Computed values

compound & symmetry & case & functional & remark & result \\
\hline
AlN(0001) with NH2 on three in four of the top Al atoms and NH3 on the rest & - & recoil ejection of Al(NH2) from the surface, kick along the outward normal to the group Al(NH2) as a whole, which has 3 Al-N bonds to the surface and whose Al lies 2.42 Å below the highest atom, 1.00 nm² cell at 0 K, one trajectory after a recoil of 13.92 eV, the departing fragment being the kicked atoms with any ligands that hung on them, less any that have broken away & r2SCAN molecular dynamics & may be off, as the trajectory didn't conserve energy well & force pulling the departing fragment back (at 104.88 fs) 0.25 eV/Å; force pulling the departing fragment back (at 158.88 fs) -1.61 eV/Å; force pulling the departing fragment back (at 205.38 fs) -1.65 eV/Å; force pulling the departing fragment back (at 238.38 fs) 1.49 eV/Å; force pulling the departing fragment back (at 278.69 fs) 1.43 eV/Å; force pulling the departing fragment back (at 327.78 fs) 1.39 eV/Å \\
dissociation of adsorbed cyclo[C(CH3)(SiCl3)CHCHCHCH] into adsorbed cyclo[C(CH3)(SiCl2)CHCHCHCH] and adsorbed Cl on the Si-terminated ZrSi2(021) slab (axis convention c < a < b) & - & - & rev-vdW-DF2 & - & Si-Cl distance in the transition state (breaking bond) 2.72 Å; magnitude of the transition state's imaginary frequency (rigid slab) 138 cm-1; net Bader charge on the adsorbate in the transition state -1.78 e; zero-point correction to the forward barrier -0.05 eV \\
amorphous In-Zn oxide (In:Zn = 2:1) & - & O atom (bonded to 2 In and 1 Zn; 2.66 Å from the defect) at interstitial H (charge +1; as a hydroxyl; nearest metals In at 2.6 Å, In at 2.6 Å, In at 2.6 Å, In at 2.7 Å and Zn at 2.8 Å) & DFT (r2SCAN) & not checked against measurements; a learned potential made the glass; includes a lasting rearrangement of the glass; without the cell's charged background, about 0.2 eV higher per unit of positive charge; with the core hole its sign may differ & initial-state O 1s binding-energy shift (relative to its element's mean in the defect-free film) -0.07 eV; initial-state O 1s binding-energy shift (relative to the same atom without the defect) -0.01 eV \\
amorphous Ga-Zn oxide (Ga:Zn = 1:2) & - & O atom (bonded to 1 Ga and 3 Zn at 1.92 to 2.06 Å), defect-free, quenched sample 3 & HSE06 on r2SCAN geometries & such values missed their lab check; a learned potential made the glass & quadrupole coupling C_Q of ¹⁷O -1.95 MHz \\
single Nb adatom on one-layer MoSe2 & - & - & rev-vdW-DF2 & the same calculation in r2SCAN+rVV10 missed its lab check on barriers; a closer site of lower spin may have been missed & hopping diffusion barrier in the easiest direction 0.657 eV \\
reaction cyclo[CCHCHCHCH]* → CHCHCHCHC* on Al/Cu-terminated η2-CuAl(001) (axes b < c < a) & - & - & harmonic transition-state theory on RPBE//rev-vdW-DF2 & - & log10 of the forward rate constant in s⁻¹ (200 °C) -14.5; log10 of the forward rate constant in s⁻¹ (300 °C) -9.7; log10 of the forward rate constant in s⁻¹ (400 °C) -6.4; log10 of the backward rate constant in s⁻¹ (300 °C) -2.3 \\
the aqueous cleavage of the Si-O bond of Si(OH)2F-OSi(OH)3 (a cluster model of SiO2) by F⁻ & - & no further explicit waters, etchant at 1 mol/L, associative path & ωB97M-V/C-PCM//B3LYP-D4 & this method missed its lab check; with so few waters the separated reactants lie too high, so the etchant seems too reactive & Gibbs energy of the reactant complex relative to the separated reactants (25 °C) -69.1 kJ/mol; Gibbs energy of the first transition state relative to the separated reactants (Si-F forms, 25 °C) -57.2 kJ/mol; Gibbs energy of the intermediate relative to the separated reactants (adduct, 25 °C) -77.2 kJ/mol; Gibbs energy of the second transition state relative to the separated reactants (Si-O breaks and H transfer, 25 °C) -9.8 kJ/mol; Gibbs energy of the product complex relative to the separated reactants (25 °C) -44.0 kJ/mol \\
amorphous SiO2 with 4.1 OH per nm² & - & band of the symmetric C-H stretch of CH3 bonded to C (the lower in wavenumber of 2 such; one mode per cell) at the reacting site before the step (O)2Hf(NEtMe)2* + H2O → (O)2Hf(NEtMe)(OH)* + HNEtMe (earlier: Hf(NEtMe)4 binds at O-H and loses NEtMe as HNEtMe, then the grafted group loses NEtMe as HNEtMe to another O-H), 1.5 nm² cell & r2SCAN+rVV10 & not checked against measurements; one small patch, and a learned potential made the glass & infrared intensity (per cell, field normal to the surface) 11 km/mol \\
ordered In0.25Al0.75As & No. 215 & Nb replacing Al, an ordered alloy & DD-RSH-CAM & - & zero phonon line (electron capture at charge +1) 1.53 eV; relaxation energy (electron capture at charge +1) 0.15 eV; mean phonon energy (electron capture at charge +1) 29 meV; lower bound on the Huang Rhys factor (electron capture at charge +1) 5.3; classical barrier to nonradiative capture (electron capture at charge +1) 3.09 eV; emission peak if radiative (electron capture at charge +1) 1.38 eV \\
loss of F⁻ from ReOF4 on gas-phase electron attachment to leave neutral ReOF3 & - & - & CCSD(T)//ωB97X-D3(BJ) & not checked against measurements; some of this molecule's thresholds have a large triples correction & thermochemical threshold energy at 0 K 1.34 eV \\
amorphous In-Ga-Zn oxide (In:Ga:Zn = 3:1:2) & - & O atom (bonded to 2 In and 2 Zn; 3.68 Å from the defect) at interstitial H (charge -1; as a hydroxyl; nearest metals Ga at 2.3 Å, Zn at 2.5 Å, In at 2.6 Å, In at 2.8 Å and Zn at 2.8 Å) & DFT (r2SCAN) & not checked against measurements; a learned potential made the glass; it may ionize in a larger cell; metals trap two of the electrons, and in HSE06 such forms are almost never as stable as charge +1; without the cell's charged background, about 0.2 eV higher per unit of positive charge; with the core hole its sign may differ & initial-state O 1s binding-energy shift (relative to its element's mean in the defect-free film) 0.06 eV; initial-state O 1s binding-energy shift (relative to the same atom without the defect) -0.27 eV \\
gaseous RhCl2F & - & - & r2SCAN-D4//ωB97X-D3(BJ) & - & energy of the singlet relative to the triplet 41.1 kJ/mol \\
Si(110) surface with each topmost Si atom bonded to one H atom & - & etch step (*Si)(*SiH)2SiH + F2(g) → (*Si)(*SiH)2SiF + HF(g) (F2 replacing H), 1.25 nm² cell & HSE06-D3(BJ)//r2SCAN+rVV10 with a ωB97M-V cluster correction & not checked against measurements & reaction energy (from the separated reactants to the separated products) -6.73 eV \\
the reaction Ir(EtCp)(cod)* + O* → Ir(cyclo[CCH2CH2CHCHCH2CH2CH])(EtCp)* + OH* on Ir(111) precovered with 5.0 O per nm² & - & 1.61 nm² cell, cod: 1,5-cyclooctadiene & optB88-vdW//rev-vdW-DF2 & the same calculation in rev-vdW-DF2 missed its lab check on clean surfaces' barriers; a lower path, on which other bonds change too, may exist; only an estimate, as no saddle converged & activation barrier from the separately adsorbed reactants 0.99 eV \\
the aqueous cleavage of the Si-O bond of Si(NH2)(OH)2-OSiH3 (a cluster model of silicon oxynitride) by H2F3⁻ & - & 3 further explicit waters, etchant at 1 mol/L, associative path & PBE0-D3(BJ)/SMD//B3LYP-D4 & this method missed its lab check & Gibbs energy of the third intermediate relative to the separated reactants (adduct, 25 °C) -15.2 kJ/mol; Gibbs energy of the fourth transition state relative to the separated reactants (Si-O breaks, 25 °C) 3.2 kJ/mol; Gibbs energy of the product complex relative to the separated reactants (25 °C) -36.5 kJ/mol \\
antiparallel bilayer of GaSe-type AlS on GaS in AbbA AccA stacking & - & sites lettered from the bottom, anions in capitals, strained to a common lattice & rev-vdW-DF2 & not checked against measurements & energy relative to AbbA BaaB stacking 59.98 meV per unit cell; interlayer spacing between the facing atomic planes 3.723 Å; electrostatic potential step (vacuum above minus below) 8.9 mV \\
single Co atom adsorbed on a pseudomorphic Ta bilayer on Mo(110) & - & - & transition-state theory on PBEsol with r2SCAN+rVV10's prefactor & not checked against measurements; functionals disagree on its spin; the added element's arrangement is assumed & rate per path of hopping in the easiest direction (25 °C) 900 s⁻¹; rate per path of hopping in the easiest direction (100 °C) 69000 s⁻¹; rate per path of hopping in the easiest direction (250 °C) 9.7e+06 s⁻¹; rate per path of hopping in the easiest direction (400 °C) 1.5e+08 s⁻¹ \\
an extra Ir atom in amorphous SiO2 of low density & - & charge -1, Fermi level at mid-gap, mean over cells' lowest sites & HSE06 on r2SCAN geometries & not checked against measurements; the glass is a bond-switching model & solution energy (against a free Ir atom) -0.43 eV \\
ZrSiO4 & I41/amd & Ir on Si's site & hybrid DFT (HSE06) & spin-orbit coupling matters here, and is left out; less sure for a partly filled d or f shell; the host's gap may be too narrow & transition level above valence band (+3/+2) 0.31 eV; transition level below conduction band (+3/+2) 6.15 eV; transition level above valence band (+2/+1) 1.29 eV; transition level below conduction band (+2/+1) 5.17 eV; transition level above valence band (+1/0) 2.19 eV; transition level below conduction band (+1/0) 4.27 eV \\
conversion of [Sn(H3SiO4)(OH)3(H2O)2] to [Sn(H3SiO4)2(OH)2(H2O)2] in water with uptake of H4SiO4 and release of H2O & - & ligand, in any protonation state: silicate & ωB97M-V/SMD//B3LYP-D4 with no outer waters & not checked against measurements, and ωB97M-V/SMD's mean absolute error on binding constants is 9.3 log units & log10 of the equilibrium constant at 25 °C 2.9; standard Gibbs energy of reaction at 25 °C -16.6 kJ/mol \\
conversion of adsorbed 1,3-cyclohexadiene into cyclo[CH2CHCHCHCHCH]* and H* on Ru(0001) precovered with 5.9 Cl/nm² & - & 1.02 nm² cell, chd: 1,3-cyclohexadiene & RPBE//rev-vdW-DF2 & any barrier to entering the layer is left out & energy of the transition state relative to the gas-phase reactant 1.29 eV \\
gaseous BCl2(iPr-amd) & - & name: dichloro(N,N'-diisopropylacetamidinato)borane & ωB97M-V without VV10//ωB97X-D3(BJ) & - & dipole moment 6.07 D \\
pyridine adsorbed on graphite(0001) & - & coverage 0.77 per nm², intact & r2SCAN+rVV10 & - & deformation energy of the surface 0.00 eV; deformation energy of the adsorbate 0.00 eV; interaction energy of the deformed adsorbate and surface -0.49 eV; nonlocal dispersion term of the adsorption energy -0.34 eV \\
monoclinic HfO2 & - & Sn replacing Hf next to Ta replacing Hf, charge -1, atom: Sn with 7 O at 2.12 to 2.58 Å, part of the defect & r2SCAN ΔSCF & such values missed their lab check, which had only other elements & core-level Sn 3d binding-energy shift (relative to Sn on Hf's site at charge 0) -2.13 eV; initial-state part of the Sn 3d shift (relative to Sn on Hf's site at charge 0) -1.86 eV; final-state (screening) part of the Sn 3d shift (relative to Sn on Hf's site at charge 0) -0.27 eV \\